Compound & Space group & Case & Functional & Result \\
\hline
C4H9N & P21/c & +6.75% shear strain between [100] and [010] & HSE06+D3 & E(ε) − E(0) 0.663 meV per atom; τ$_{shear}$ 0.376 GPa \\
niobium cobalt nickel silicide (Nb$_{3}$CoNi$_{2}$Si$_{3}$) & P3m1 & (0001) plane strained biaxially by +1% & r2SCAN meta-GGA & E(ε) − E(0) 2.340 meV per atom; average of the two in-plane principal stresses (tension taken as positive) 2.670 GPa \\
manganese nitride (MnN) & I4/mmm & (100) plane strained biaxially by -1% & PET-OMat-S (machine-learned potential) & E(ε) − E(0) 2.284 meV per atom; average of the two in-plane principal stresses (tension taken as positive) -4.565 GPa \\
C$_{4}$H$_{20}$Cl$_{6}$Ir$_{2}$O$_{6}$ & P-1 & -1.5% uniaxial deformation along [100] & rVV10 & E(ε) − E(0) 0.228 meV per atom; σ (uniaxial, tension positive) -0.420 GPa \\
C$_{6}$N$_{6}$O$_{3}$ & P2$_{1}$ & (001) plane strained biaxially by +1.5% & r²SCAN+D3(BJ) & E(ε) − E(0) 0.215 meV per atom; average of the two in-plane principal stresses (tension taken as positive) 0.183 GPa \\
ordered Sn$_{0.25}$Ge$_{0.5}$Si$_{0.25}$O$_{2}$ & Cmmm & +1.6% uniaxial deformation along [010] & rigid-ion Morse (force field) & E(ε) − E(0) 3.031 meV per atom; σ (uniaxial, tension positive) 6.102 GPa \\
Rb2SrSn2S4 & C2/m & +1% biaxial strain in the (001) plane & PET-OMAD-S (machine-learned potential) & E(ε) − E(0) 0.872 meV per atom; average of the two in-plane principal stresses (tension taken as positive) 0.443 GPa \\
NaTiSe4 & P21/c & +3% biaxial strain in the (010) plane & DFT (PBEsol) & E(ε) − E(0) 7.045 meV per atom; average of the two in-plane principal stresses (tension taken as positive) 1.548 GPa \\